Relaxed structures from a DFT study of N on O's site near the interface of SiO2 on Si3N4

They can include metastable forms and reference structures, such as a clean host or a free molecule. Learned potentials proposed many of the starting structures, and made any amorphous part.

A periodic cell (H11N82O74Si97, charge +1), relaxed in r2SCAN:
264
Lattice="11.3 0 0 0 11.3 0 0.0291 0.0511 25.4063" pbc="T T T"
O 6.245 10.196 0.092
Si 6.842 8.69 0.207
N 1.786 6.457 0.333
N 10.628 7.758 0.343
Si 3.16 9.732 0.307
O 10.547 10.53 0.312
Si 9.71 2.166 0.59
N 8.549 5.842 0.786
O 5.045 5.989 0.771
N 4.171 8.392 0.818
O 11.127 2.913 0.893
Si 6.079 4.776 0.905
N 1.627 9.223 0.872
Si 1.201 1.985 1.038
N 8.37 3.038 1.126
N 3.72 11.162 1.081
Si 5.457 10.952 1.246
Si 3.476 3.856 1.331
Si 9.959 6.632 1.489
N 6.238 1.081 1.572
O 2.599 2.535 1.655
N 9.269 0.827 1.771
N 5.114 3.609 1.76
N 6.627 8.056 1.819
N 7.533 5.409 1.894
Si 10.638 11.094 1.867
Si 7.785 1.588 1.957
N 11.189 5.52 2.001
Si 1.521 6.14 1.958
N 0.692 0.866 2.201
N 2.707 4.971 2.334
Si 5.016 8.464 2.373
Si 8.201 3.854 2.619
Si 1.303 9.179 2.581
Si 5.545 2.201 2.707
N 5.199 10.106 2.778
Si 7.467 7.11 2.931
N 10.985 9.755 2.857
Si 3.742 11.052 2.88
N 9.199 7.232 2.976
H 10.265 9.057 3.008
N 1.48 7.533 3.082
N 7.129 2.647 3.28
Si 11.021 4.612 3.451
H 3.555 7.013 3.475
N 2.391 10.176 3.502
N 4.333 1.308 3.618
N 0.906 3.414 3.727
N 9.534 3.834 3.673
N 4.408 7.511 3.676
Si 0.717 1.68 3.821
Si 2.402 4.244 3.857
H 9.708 1.779 4.038
N 10.472 1.256 4.431
N 6.82 7.338 4.54
N 11.178 5.978 4.647
Si 9.682 6.712 4.582
N 2.435 5.67 4.733
Si 1.355 6.914 4.739
N 1.977 1.128 4.884
N 3.447 3.525 4.997
N 8.43 5.522 5.046
Si 3.536 1.863 5.11
Si 1.903 10.7 5.098
H 7.361 2.45 5.189
Si 5.229 7.2 5.152
Si 9.014 3.979 5.401
N 0.338 10.384 5.662
Si 10.286 0.277 5.77
N 8.037 2.682 5.916
Si 7.782 6.793 5.912
N 9.256 7.73 5.892
Si 3.313 4.984 5.973
N 4.878 5.656 6.009
N 1.857 7.696 6.216
N 3.088 10.129 6.226
H 10.854 4.936 6.323
N 8.922 10.648 6.265
H 5.561 10.665 6.398
N 5.08 8.264 6.544
N 10.158 4.254 6.603
N 4.183 1.522 6.678
Si 3.365 8.514 6.802
Si 9.294 9.059 6.92
Si 4.295 11.118 6.964
N 10.744 0.835 7.293
N 2.283 5.162 7.373
Si 5.792 5.249 7.434
N 7.006 6.526 7.386
Si 0.365 10.621 7.374
Si 7.467 2.464 7.531
N 6.064 3.525 7.633
Si 1.831 6.786 7.751
N 7.701 9.143 7.756
Si 7.986 10.882 7.751
N 6.798 0.851 7.904
Si 6.339 8.117 7.862
N 10.765 9.27 7.949
N 1.638 0.193 8.139
Si 4.675 2.536 8.091
N 0.587 3.146 8.236
Si 10.251 3.775 8.211
N 3.179 7.677 8.322
Si 0.534 1.481 8.399
N 8.928 2.692 8.474
Si 1.954 4.048 8.63
N 4.223 10.828 8.688
N 4.905 5.526 8.848
N 3.265 3.075 8.879
N 0.587 6.941 8.944
Si 5.668 0.357 9.237
N 8.887 11.16 9.185
Si 0.242 8.596 9.309
Si 2.599 10.955 9.437
Si 4.303 7 9.451
N 5.627 8.127 9.468
Si 9.406 1.462 9.588
N 10.216 4.844 9.552
H 5.264 4.958 9.608
N 5.102 1.848 9.706
N 1.696 9.535 9.869
N 11.092 1.272 9.963
H 9.349 4.849 10.07
N 1.697 4.809 10.163
Si 0.236 5.722 10.201
N 6.477 10.634 10.29
Si 3.571 2.286 10.424
N 2.417 0.982 10.665
Si 8.06 11.172 10.68
N 10.897 8.682 10.891
Si 5.871 9.13 10.851
N 8.437 1.579 10.978
N 3.853 6.485 11.036
H 8.788 7.046 11.033
Si 0.646 0.862 11.378
Si 2.916 5.01 11.355
Si 1.169 9.209 11.472
N 3.668 3.469 11.713
N 11.154 6.241 11.831
Si 9.963 7.536 11.767
O 7.047 8.741 11.934
N 4.465 9.174 11.908
N 8.708 10.758 12.237
Si 3.758 7.637 12.32
N 0.942 10.676 12.277
N 2.027 8.004 12.4
Si 9.079 1.177 12.496
N 10.783 1.604 12.598
O 2.217 5.403 12.78
O 5.602 4.742 12.937
Si 1.138 6.604 12.936
Si 7.438 9.942 13.009
N 6.088 11.069 13.03
Si 4.524 3.54 13.265
N 9.614 8.159 13.322
Si 4.611 10.251 13.317
H 10.189 8.973 13.521
O 3.259 11.13 13.518
O 5.4 2.243 13.605
O 8.037 1.646 13.675
N 4.653 7.059 13.754
Si 1.698 10.75 13.803
Si 6.007 5.966 13.919
O 7.457 6.754 13.899
Si 6.506 1.149 13.964
Si 0.109 1.894 14.144
O 1.176 3.097 14.212
O 0.826 6.874 14.517
Si 8.415 7.944 14.526
O 0.92 0.573 14.626
O 3.592 3.755 14.621
O 1.51 9.423 14.677
N 7.572 9.446 14.656
N 4.848 9.558 14.904
O 10.243 2.163 15.211
Si 4.515 7.929 15.246
O 6.186 5.169 15.333
Si 2.243 3.3 15.433
O 6.396 0.535 15.478
Si 1.524 8.015 15.458
Si 6.29 10.194 15.645
O 3.046 7.628 15.831
O 9.127 7.771 15.964
O 2.435 1.876 16.244
O 5.636 7.42 16.331
O 1.529 4.364 16.488
Si 6.329 5.987 16.719
Si 10.244 1.98 16.811
O 10.502 5.794 16.844
O 0.815 8.234 16.885
O 8.764 1.519 17.198
Si 9.303 6.798 17.24
O 0.097 0.958 17.271
O 7.823 6.114 17.341
O 6.177 9.971 17.26
Si 1.704 0.895 17.367
Si 0.202 4.663 17.423
O 1.989 10.571 17.472
O 10.574 3.359 17.553
O 5.461 5.163 17.765
Si 1.229 9.256 18.09
O 4.686 2.799 18.347
Si 7.975 1.806 18.568
O 7.276 3.27 18.564
Si 5.849 10.777 18.636
O 2.269 1.572 18.733
Si 5.798 3.92 18.724
O 9.663 7.531 18.66
O 11.107 9.724 18.724
O 4.389 0.164 18.764
O 6.845 0.713 18.757
O 0.555 5.098 18.93
Si 3.838 1.65 19.116
O 2.099 8.398 19.192
Si 9.987 8.873 19.528
O 9.033 1.572 19.764
O 8.579 9.623 19.775
O 6.046 9.844 19.959
O 5.732 4.601 20.186
O 3.862 6.582 20.238
Si 0.729 4.982 20.527
Si 2.514 7.477 20.479
O 3.945 2.135 20.656
O 1.827 3.812 20.746
O 1.329 6.445 20.947
Si 7.391 9.859 20.867
O 10.617 8.773 21.038
Si 4.855 5.608 21.093
Si 8.955 1.035 21.285
O 10.656 4.578 21.366
Si 3.143 3.25 21.499
O 7.672 11.337 21.534
O 10.238 0.109 21.632
O 2.872 8.47 21.724
O 3.987 4.554 21.984
O 5.848 6.495 22.001
O 7.321 8.696 22.011
O 8.946 2.445 22.115
Si 10.827 9.986 22.119
O 1.101 10.285 22.386
Si 10.045 3.579 22.528
O 2.679 2.44 22.798
Si 6.838 7.406 22.883
O 11.28 2.677 23.039
Si 2.159 9.208 22.956
O 8.107 6.501 23.402
O 10.098 9.457 23.466
Si 1.428 2.902 23.671
O 9.375 4.362 23.823
O 1.475 4.584 23.766
O 1.237 8.136 23.774
O 3.668 6.57 23.995
O 3.186 9.818 24.07
N 6.094 7.833 24.373
Si 8.245 5.31 24.508
H 9.66 1.682 24.644
Si 2.552 5.501 24.566
O 6.792 4.618 24.846
O 1.558 1.832 24.89
Si 9.937 9.253 25.046
Si 4.686 7.223 25.107
O 3.422 4.271 25.188
Si 1.023 7.949 25.357
O 8.411 8.977 25.356

A periodic cell (H11N82O74Si97, charge +1), relaxed in r2SCAN:
264
Lattice="11.3 0 0 0 11.3 0 0.0291 0.0511 25.4063" pbc="T T T"
O 8.362 9.095 0.021
N 9.461 6.525 0.122
O 6.149 10.11 0.098
N 10.515 7.737 0.249
N 1.693 6.363 0.305
Si 6.852 8.653 0.254
Si 3.14 9.632 0.318
O 10.609 10.58 0.277
Si 9.649 2.291 0.659
O 5.108 5.867 0.701
N 4.146 8.284 0.837
N 1.565 9.115 0.846
O 11.108 2.963 0.936
Si 1.19 2.033 1.028
Si 6.306 4.832 1.052
N 3.681 11.078 1.084
N 8.308 3.111 1.298
Si 3.562 3.836 1.283
Si 5.433 10.908 1.262
N 6.253 1.016 1.58
O 2.613 2.547 1.619
N 9.27 0.861 1.74
N 5.186 3.534 1.677
Si 10.03 6.617 1.695
N 6.639 7.969 1.848
Si 10.64 11.14 1.85
Si 7.773 1.574 2.031
Si 1.546 6.085 1.963
N 11.211 5.471 2.109
N 0.704 0.883 2.18
N 2.767 4.948 2.311
N 7.23 5.306 2.448
Si 5.019 8.399 2.386
Si 1.262 9.127 2.574
Si 5.53 2.147 2.701
Si 8.068 3.859 2.846
N 10.951 9.746 2.786
N 5.168 10.047 2.787
Si 3.708 10.994 2.879
Si 7.395 6.954 3.018
N 9.163 7.155 3.059
N 1.444 7.49 3.08
H 10.215 9.177 3.18
N 7.092 2.503 3.399
H 3.654 6.835 3.482
N 2.347 10.128 3.495
N 4.293 1.259 3.596
Si 11.007 4.569 3.564
N 0.918 3.386 3.744
N 4.414 7.462 3.703
Si 0.725 1.652 3.818
N 9.507 3.811 3.796
Si 2.429 4.21 3.829
H 9.743 1.843 4.094
N 10.468 1.214 4.408
N 6.824 7.366 4.633
N 2.437 5.637 4.714
N 11.176 5.951 4.728
Si 9.672 6.671 4.687
Si 1.357 6.88 4.751
N 1.971 1.092 4.887
N 3.461 3.495 4.986
Si 3.533 1.829 5.101
Si 1.883 10.667 5.099
H 7.404 2.401 5.234
N 8.43 5.516 5.184
Si 5.231 7.191 5.196
Si 9.016 3.972 5.512
N 0.313 10.363 5.662
Si 10.271 0.274 5.777
N 8.056 2.652 5.984
Si 3.304 4.955 5.97
N 4.859 5.644 6.044
Si 7.767 6.812 5.989
N 9.259 7.73 5.953
N 1.853 7.668 6.219
N 3.068 10.108 6.231
N 8.909 10.647 6.286
H 10.88 4.917 6.407
H 5.547 10.65 6.404
N 5.055 8.258 6.581
N 4.172 1.503 6.679
N 10.183 4.235 6.682
Si 3.345 8.496 6.821
Si 9.285 9.066 6.96
Si 4.279 11.1 6.968
N 10.744 0.835 7.292
N 2.258 5.135 7.367
Si 0.356 10.615 7.376
Si 5.771 5.243 7.472
N 6.978 6.529 7.451
Si 7.455 2.457 7.581
N 6.053 3.518 7.662
Si 1.812 6.761 7.757
N 7.678 9.144 7.778
Si 7.964 10.88 7.763
N 6.778 0.844 7.926
Si 6.311 8.119 7.896
N 10.76 9.275 7.973
N 1.629 0.179 8.146
Si 4.665 2.519 8.095
N 0.58 3.128 8.303
Si 10.246 3.758 8.285
N 3.15 7.657 8.339
Si 0.525 1.463 8.418
N 8.915 2.685 8.528
Si 1.95 4.038 8.647
N 4.21 10.813 8.694
N 3.258 3.06 8.882
N 4.872 5.512 8.88
N 0.564 6.928 8.951
N 8.867 11.149 9.197
Si 5.65 0.343 9.25
Si 0.239 8.587 9.323
Si 2.59 10.943 9.445
Si 4.277 6.993 9.471
N 5.593 8.127 9.491
Si 9.393 1.441 9.617
N 10.209 4.829 9.618
H 5.234 4.949 9.642
N 5.089 1.834 9.716
N 1.693 9.524 9.884
N 11.077 1.231 9.976
N 1.703 4.816 10.174
H 9.354 4.825 10.155
Si 0.235 5.719 10.226
N 6.459 10.623 10.306
Si 3.562 2.28 10.429
N 2.407 0.975 10.671
Si 8.043 11.155 10.692
N 10.895 8.673 10.906
Si 5.845 9.125 10.869
N 8.423 1.558 11.003
N 3.845 6.487 11.06
H 8.784 7.04 11.055
Si 0.643 0.843 11.386
Si 2.914 5.01 11.372
Si 1.166 9.199 11.487
N 3.678 3.471 11.711
Si 9.961 7.531 11.785
N 11.153 6.237 11.856
O 7.021 8.725 11.949
N 4.441 9.184 11.925
N 8.701 10.73 12.241
Si 3.749 7.64 12.339
N 0.945 10.666 12.293
N 2.02 7.998 12.418
Si 9.081 1.146 12.509
N 10.778 1.584 12.6
O 2.213 5.395 12.798
O 5.622 4.757 12.924
Si 1.137 6.599 12.956
Si 7.422 9.931 13.013
N 6.081 11.068 13.037
Si 4.554 3.545 13.247
N 9.616 8.16 13.337
Si 4.594 10.265 13.325
H 10.182 8.983 13.526
O 3.251 11.16 13.535
O 5.441 2.256 13.581
O 8.062 1.61 13.708
N 4.651 7.061 13.764
Si 1.695 10.753 13.821
Si 6.009 5.973 13.922
O 7.461 6.757 13.915
Si 6.516 1.145 13.968
Si 0.127 1.893 14.129
O 1.257 3.039 14.12
O 0.829 6.873 14.536
Si 8.414 7.952 14.537
O 0.879 0.55 14.649
O 3.634 3.755 14.608
O 1.543 9.42 14.688
N 7.56 9.447 14.659
N 4.831 9.564 14.906
O 10.303 2.276 15.204
O 6.178 5.172 15.335
Si 4.512 7.933 15.253
Si 2.269 3.288 15.376
O 6.379 0.538 15.482
Si 1.533 8.015 15.47
Si 6.278 10.196 15.634
O 3.051 7.62 15.855
O 9.124 7.8 15.977
O 2.438 1.88 16.221
O 5.654 7.438 16.322
O 1.519 4.368 16.381
Si 6.335 6.003 16.711
Si 10.262 2.046 16.798
O 10.509 5.814 16.819
O 0.806 8.25 16.886
O 8.761 1.606 17.129
Si 9.308 6.807 17.233
O 6.17 9.969 17.245
O 0.086 0.993 17.26
O 7.834 6.11 17.324
Si 1.694 0.922 17.355
Si 0.239 4.692 17.363
O 1.967 10.599 17.47
O 10.61 3.399 17.582
O 5.461 5.211 17.774
Si 1.21 9.282 18.083
O 4.675 2.858 18.333
Si 7.978 1.847 18.51
O 7.275 3.306 18.552
Si 5.835 10.826 18.581
O 4.38 0.22 18.682
O 6.851 0.748 18.678
O 2.261 1.614 18.716
Si 5.8 3.961 18.72
O 9.657 7.532 18.66
O 11.084 9.738 18.718
O 0.706 5.157 18.827
Si 3.834 1.694 19.084
O 2.099 8.437 19.178
Si 9.961 8.883 19.517
O 9.058 1.578 19.681
O 8.549 9.629 19.766
O 6.01 9.925 19.922
O 5.752 4.636 20.186
O 3.857 6.59 20.198
Si 0.802 4.997 20.426
Si 2.519 7.495 20.442
O 3.975 2.138 20.635
O 1.896 3.834 20.684
Si 7.35 9.942 20.828
O 1.338 6.463 20.908
O 10.594 8.785 21.028
Si 4.852 5.637 21.076
Si 8.971 1.078 21.213
O 10.705 4.558 21.177
O 7.665 0.12 21.468
Si 3.178 3.257 21.48
O 10.236 0.131 21.586
O 2.874 8.476 21.699
O 8.968 2.497 22.018
O 4.012 4.567 21.977
O 5.799 6.571 21.981
O 7.196 8.843 22.008
Si 10.808 10.009 22.088
Si 10.102 3.613 22.377
O 1.08 10.268 22.401
O 2.691 2.441 22.769
Si 6.808 7.496 22.824
O 11.303 2.682 22.919
Si 2.14 9.173 22.937
O 8.189 6.68 23.11
O 10.043 9.5 23.435
Si 1.422 2.91 23.614
O 9.499 4.516 23.596
O 1.477 4.591 23.684
O 1.2 8.066 23.707
O 3.661 6.562 24.017
O 3.154 9.736 24.081
Si 8.604 5.664 24.295
N 6.153 7.783 24.39
Si 2.55 5.464 24.533
H 9.543 1.923 24.672
O 1.492 1.88 24.867
Si 9.887 9.384 25.014
O 3.4 4.231 25.142
O 7.32 5.055 25.112
Si 4.738 7.145 25.115
Si 1.003 7.861 25.281

A periodic cell (H11N82O74Si97, charge +2, net moment 1 μB), relaxed in r2SCAN:
264
Lattice="11.3 0 0 0 11.3 0 0.0291 0.0511 25.4063" pbc="T T T"
O 6.263 10.123 0.115
Si 6.909 8.629 0.221
N 1.799 6.46 0.328
Si 3.215 9.718 0.29
O 10.583 10.601 0.29
N 8.866 6.076 0.357
N 10.71 7.866 0.416
Si 9.669 2.247 0.642
O 5.027 5.942 0.799
N 4.198 8.358 0.81
N 1.679 9.244 0.872
Si 1.173 2.028 1.047
O 11.1 2.961 0.951
Si 6.137 4.795 1.04
N 3.765 11.141 1.085
N 8.323 3.072 1.233
Si 3.498 3.836 1.315
Si 5.499 10.91 1.255
Si 10.013 6.639 1.445
N 6.266 1.035 1.589
O 2.57 2.551 1.681
N 5.107 3.526 1.733
N 9.289 0.857 1.816
N 6.664 7.99 1.84
Si 10.656 11.12 1.847
Si 1.551 6.135 1.947
Si 7.786 1.574 2.017
N 11.223 5.532 2.02
N 0.686 0.899 2.223
N 2.743 4.973 2.337
Si 5.054 8.423 2.348
N 7.176 5.28 2.378
Si 1.317 9.187 2.563
Si 5.537 2.156 2.706
Si 8.069 3.864 2.727
N 10.995 9.776 2.848
N 5.209 10.059 2.794
Si 7.435 6.924 2.913
H 10.274 9.068 2.939
Si 3.761 11.021 2.871
N 9.178 7.103 2.983
N 1.501 7.542 3.078
N 7.112 2.536 3.374
Si 11.004 4.631 3.447
H 3.641 6.904 3.443
N 2.39 10.182 3.509
N 4.319 1.27 3.627
N 9.492 3.886 3.706
N 4.452 7.461 3.67
H 9.705 1.489 3.824
Si 0.713 1.711 3.823
N 0.896 3.445 3.762
Si 2.411 4.252 3.843
N 10.463 1.329 4.471
Si 9.71 6.737 4.593
N 6.873 7.228 4.609
N 2.455 5.679 4.739
N 11.196 5.991 4.682
Si 1.372 6.923 4.713
N 1.958 1.15 4.91
N 3.45 3.523 5.007
Si 3.537 1.853 5.095
Si 5.259 7.12 5.125
Si 1.891 10.721 5.079
H 7.408 2.373 5.184
N 8.555 5.506 5.317
Si 9.052 3.876 5.393
N 0.336 10.392 5.675
Si 10.289 0.3 5.768
N 8.046 2.64 5.948
N 9.275 7.776 5.902
Si 3.299 4.969 5.977
Si 7.819 6.834 6.006
N 4.868 5.663 6.067
N 1.851 7.705 6.215
N 3.085 10.146 6.228
H 10.925 4.887 6.272
N 8.923 10.678 6.283
H 5.552 10.581 6.468
N 10.215 4.229 6.6
N 5.054 8.206 6.561
N 4.199 1.514 6.676
Si 3.317 8.538 6.781
Si 9.318 9.1 6.929
Si 4.285 11.122 6.99
N 10.75 0.862 7.29
N 2.274 5.174 7.379
Si 0.373 10.646 7.376
Si 7.455 2.469 7.549
Si 5.799 5.255 7.488
N 7.005 6.55 7.461
N 6.059 3.536 7.649
Si 1.819 6.794 7.74
N 7.709 9.165 7.771
Si 7.991 10.91 7.768
N 6.789 0.86 7.918
Si 6.379 8.127 7.95
N 10.771 9.302 7.966
Si 4.662 2.536 8.089
N 1.636 0.217 8.157
N 0.554 3.185 8.242
Si 10.223 3.813 8.262
N 3.192 7.689 8.311
Si 0.524 1.5 8.407
N 8.913 2.728 8.5
Si 1.95 4.074 8.645
N 4.216 10.838 8.71
N 3.246 3.078 8.871
N 4.893 5.539 8.883
N 0.598 6.963 8.944
N 8.885 11.192 9.201
Si 5.661 0.369 9.257
Si 0.249 8.62 9.318
Si 4.302 7.015 9.487
N 5.62 8.148 9.506
Si 2.598 10.979 9.457
Si 9.398 1.492 9.618
N 10.19 4.914 9.557
H 5.215 4.955 9.649
N 5.089 1.864 9.705
N 1.72 9.534 9.868
N 11.093 1.315 9.97
H 9.34 4.902 10.104
N 1.684 4.821 10.173
Si 0.236 5.758 10.217
N 6.477 10.648 10.298
Si 3.564 2.306 10.435
N 2.411 1.005 10.674
Si 8.056 11.193 10.703
N 10.909 8.702 10.896
Si 5.861 9.161 10.893
N 8.431 1.6 11.001
H 8.787 7.088 11.031
N 3.832 6.505 11.051
Si 0.641 0.885 11.398
Si 2.904 5.021 11.377
Si 1.181 9.221 11.485
N 3.67 3.491 11.71
N 11.148 6.271 11.836
Si 9.955 7.57 11.782
O 7.046 8.759 11.949
N 4.45 9.197 11.924
N 8.707 10.772 12.248
Si 3.756 7.655 12.347
N 0.954 10.693 12.274
N 2.023 8.012 12.403
Si 9.079 1.189 12.522
N 10.782 1.619 12.6
O 2.197 5.411 12.79
O 5.603 4.768 12.918
Si 1.129 6.621 12.955
Si 7.439 9.956 13.034
N 6.087 11.082 13.036
Si 4.541 3.559 13.27
N 9.608 8.187 13.331
Si 4.605 10.273 13.342
O 3.257 11.162 13.528
O 5.42 2.26 13.583
H 10.202 8.98 13.557
O 8.044 1.647 13.702
N 4.649 7.069 13.758
Si 1.698 10.766 13.818
Si 6.012 5.98 13.92
O 7.456 6.776 13.89
Si 6.505 1.16 13.981
Si 0.119 1.913 14.149
O 1.232 3.073 14.16
O 0.814 6.895 14.524
Si 8.411 7.956 14.543
O 0.881 0.564 14.631
O 3.613 3.768 14.618
O 1.53 9.425 14.666
N 7.567 9.459 14.672
N 4.841 9.562 14.91
O 10.269 2.244 15.206
O 6.195 5.17 15.318
Si 4.511 7.931 15.262
Si 2.258 3.294 15.418
O 6.375 0.542 15.486
Si 1.521 8.03 15.474
Si 6.279 10.201 15.663
O 3.041 7.627 15.838
O 9.131 7.778 15.968
O 2.435 1.869 16.223
O 5.643 7.413 16.322
O 1.521 4.36 16.44
Si 6.337 5.977 16.716
Si 10.239 2.018 16.808
O 10.511 5.795 16.814
O 0.797 8.257 16.883
O 8.743 1.568 17.14
O 0.084 0.979 17.247
Si 9.314 6.791 17.238
O 7.834 6.105 17.323
O 6.149 9.959 17.262
Si 1.69 0.909 17.366
Si 0.216 4.673 17.404
O 1.965 10.586 17.469
O 10.582 3.377 17.577
O 5.469 5.149 17.75
Si 1.201 9.277 18.097
O 4.683 2.805 18.354
Si 7.971 1.8 18.535
O 7.278 3.265 18.586
Si 5.825 10.784 18.632
O 6.833 0.712 18.703
O 2.257 1.597 18.721
Si 5.8 3.92 18.733
O 9.679 7.51 18.655
O 11.075 9.735 18.72
O 4.368 0.173 18.752
O 0.618 5.129 18.887
Si 3.826 1.661 19.117
O 2.07 8.418 19.191
Si 9.976 8.856 19.53
O 9.06 1.5 19.685
O 8.553 9.579 19.764
O 6.021 9.854 19.949
O 5.727 4.625 20.182
O 3.807 6.553 20.163
Si 0.739 4.983 20.49
Si 2.491 7.473 20.459
O 3.934 2.128 20.66
O 1.83 3.81 20.725
O 1.305 6.45 20.941
Si 7.37 9.857 20.85
O 10.617 8.751 21.032
Si 4.809 5.624 21.058
Si 8.975 0.997 21.219
O 10.652 4.551 21.273
Si 3.135 3.25 21.498
O 7.675 11.336 21.489
O 10.251 0.076 21.593
O 2.894 8.447 21.707
O 8.958 2.411 22.017
O 3.97 4.565 21.968
O 5.726 6.588 21.955
O 7.277 8.729 22.015
Si 10.85 9.968 22.103
Si 10.043 3.55 22.431
O 1.127 10.268 22.361
O 2.673 2.454 22.807
Si 6.796 7.406 22.828
Si 2.194 9.201 22.937
O 11.28 2.673 22.984
O 8.051 6.427 23.163
O 10.14 9.458 23.47
Si 1.406 2.924 23.653
O 9.34 4.316 23.689
O 1.456 4.605 23.748
O 1.276 8.138 23.772
O 3.693 6.551 24.003
O 3.223 9.81 24.055
Si 8.296 5.355 24.363
N 6.156 7.766 24.392
Si 2.556 5.496 24.551
H 9.603 1.776 24.692
O 1.505 1.877 24.9
O 6.906 4.709 24.98
Si 4.729 7.169 25.116
Si 9.982 9.299 25.053
O 3.387 4.246 25.179
Si 1.078 7.973 25.354
O 8.46 9.032 25.387
